DFT results

According to LDA (VWN), antifluorite potassium selenide (remark: doubtful) has a hole mass (harmonic mean over directions) of 2.789 m_e.
According to TPSS, PbSc₂ZrO₆ (R32) has a hole mass (harmonic mean over directions) of 3.002 m_e.
According to GLLB-SC, GaAlO₃ (R3c) ((0001) in-plane biaxial strain of +1.6%, no out-of-plane cell relaxation) has a hole mass (harmonic mean over directions) of 2.172 m_e.
According to PW91, Y3Sc2InN6 (P2/m) has a hole mass (harmonic mean over directions) of 0.479 m_e.
According to DFT-LDA, KCuZrS₃ (Cmcm) ((100) biaxial strain, ε = +1%) has a hole mass (harmonic mean over directions) of 0.445 m_e, an energy relative to the unstrained cell of 1.584 meV/atom and a mean in-plane stress, positive in tension of 1.222 GPa.
According to r²SCAN, CsLuC2O6 (C2/c) (+2% uniaxial strain along [100]) (remark: doubtful) has a hole mass (harmonic mean over directions) of 2.963 m_e.
According to revPBE, Cu₂InScO₄ (P3̄m1) (remark: doubtful) has a hole mass (harmonic mean over directions) of 1.996 m_e.
According to GLLB-SC, BST50 (I4mm) ((001) biaxial strain, ε = -2.4%) (remark: doubtful) has a hole mass (harmonic mean over directions) of 1.619 m_e.
According to GGA-PBEsol, Li2NiH4 (I4/mmm) (on the lattice of Li2PdH4) has a hole mass (harmonic mean over directions) of 2.722 m_e, a shear modulus (Hill average) of 13.55 GPa, a Young's modulus (Hill average) of 33.47 GPa, an elastic constant C11 of 69.44 GPa and an elastic constant C12 of 0.46 GPa.
At the GLLB-SC level, an ultrathin sheet of CaH₄ZnO₄ (-1% in-plane biaxial strain) (remark: doubtful) shows a hole mass (harmonic mean over directions) of 1.527 m_e.
According to r2SCAN+rVV10, boron nitride (P6̄m2) ((0001) biaxial strain, ε = +1.5%) (remark: doubtful) has a hole mass (harmonic mean over directions) of 0.976 m_e.
At the PBE+D3 level, CaCO3 (Pnma) (+0.8% biaxial strain in the (001) plane) (remark: doubtful) shows a hole mass (harmonic mean over directions) of 2.696 m_e.
At the r²SCAN level, zirconium germanate (Cmmm) shows a hole mass (harmonic mean over directions) of 1.712 m_e, a shear modulus (Hill average) of 115.3 GPa, a Young's modulus (Hill average) of 296.3 GPa, a Poisson's ratio (Hill average) of 0.285 and a longitudinal speed of sound in a polycrystal of 8.220 km/s.
According to GGA-PBE, M'-yttrium tantalate (at 15 GPa) has a hole mass (harmonic mean over directions) of 1.870 m_e.
According to PBE+D3(BJ), Cd₃ZnSe₄ (P3m1) has a hole mass (harmonic mean over directions) of 0.202 m_e.
According to revPBE, Pb₃ZrTi₂O₉ (Pm) ((001) biaxial strain, ε = +0.75%) (remark: doubtful) has a hole mass (harmonic mean over directions) of 0.552 m_e.
At the GGA-PBEsol level, Y₃TaO₇ (Cmcm) (in the unit cell of Sc₃TaO₇) shows a hole mass (harmonic mean over directions) of 1.959 m_e.
At the optB88-vdW level, Rb₅Cl₃Br₂ (Immm) ((001) biaxial strain, ε = +1%) (remark: doubtful) shows a hole mass (harmonic mean over directions) of 1.984 m_e.
At the r²SCAN level, rutile stannic oxide ((001) in-plane biaxial strain of +1.6%, no out-of-plane cell relaxation) shows a hole mass (harmonic mean over directions) of 1.468 m_e, an energy relative to the unstrained cell of 7.831 meV/atom and a mean in-plane stress, positive in tension of 6.202 GPa.
According to DFT-LDA, copper diphosphide (P2₁/c) ([010], [001] shear strain component = +0.75%) (remark: doubtful) has a hole mass (harmonic mean over directions) of 0.358 m_e.
According to GGA-PBEsol, La₂YAlO₆ (Amm2) has a hole mass (harmonic mean over directions) of 1.125 m_e.
At the vdW-DF-cx level, Ta₃VO₁₀ (Pm) ((001) in-plane biaxial strain of +3.6%, no out-of-plane cell relaxation) (remark: doubtful) shows a hole mass (harmonic mean over directions) of 2.963 m_e.
When unstrained TiO2 (anatase, I41/amd) is measured, the hole mass is 0.8 m_e. At the DFT-LDA level, rutile TiO2 (P42/mnm) (+2.25% shear strain between [100] and [001]) shows a hole mass (harmonic mean over directions) of 2.753 m_e, an energy relative to the unstrained cell of 2.024 meV/atom and a shear stress of 2.858 GPa.
At the GGA-PBE level, β-quartz silicon dioxide (remark: doubtful) shows a hole mass (harmonic mean over directions) of 2.843 m_e.